First-principles data

With r2SCAN+rVV10 with HSE06 band edges, we obtain for the Y3TaO7 (100)/YAlO3 (100) heterojunction a valence offset (film less substrate) of 0.432 eV and a conduction offset (film less substrate) of -1.86 eV.

With r2SCAN+rVV10 with HSE06 band edges, we obtain for P42/mnm MgTa2O6(100) on Pm-3m BaSnO3(100) a valence offset (film less substrate) of -0.430 eV and a conduction offset (film less substrate) of 1.43 eV.

Calculations on P-43m Cu3VSe4(100) on Pm-3m SrTiO3(100) with r2SCAN+rVV10 with HSE06 band edges yield a valence offset (film less substrate) of 1.50 eV and a conduction offset (film less substrate) of -0.144 eV.

With r2SCAN+rVV10 with HSE06 band edges, we obtain for P4/nmm SmSF(001) on P2/c Lu2WO6(100) (remark: 4f levels left out) a valence offset (film less substrate) of 1.56 eV and a conduction offset (film less substrate) of -1.15 eV.

Calculations on the PbS (100)/SrS (100) heterojunction, lattice match 2 with r2SCAN+rVV10 with HSE06 band edges yield a valence offset (film less substrate) of 1.26 eV and a conduction offset (film less substrate) of -1.71 eV.

Calculations on the BeO (11-20)/Bi12SiO20 (100) heterojunction with r2SCAN+rVV10 with HSE06 band edges yield a valence offset (film less substrate) of -1.10 eV and a conduction offset (film less substrate) of 5.12 eV.

Calculations on the LiOH (001)/cubic HfO2 (110) heterojunction with r2SCAN+rVV10 with HSE06 band edges yield a valence offset (film less substrate) of -1.64 eV and a conduction offset (film less substrate) of -0.887 eV.

Calculations on F-43m GaSb(110) on P21/m HfSe3(001) with r2SCAN+rVV10 with HSE06 band edges yield a valence offset (film less substrate) of 1.07 eV and a conduction offset (film less substrate) of 0.860 eV.